Task: estimate the G₀W₀@PBE result for scheelite-type strontium molybdate(VI) [I41/a] (geometry optimized with r2SCAN).
Answer: calculated direct band gap 6.11 eV

Task: estimate the r2SCAN with spin-orbit coupling result for kesterite-type copper zinc tin sulphide (geometry optimized with r2SCAN).
Answer: calculated direct band gap 0.47 eV

Q: What does vdW-DF3-opt2 give for foordite tin niobate?
A: The calculated direct band gap is 1.91 eV.

Q: What does revPBE give for barium nickel tantalate [P-3m1]?
A: The calculated direct band gap is 1.68 eV.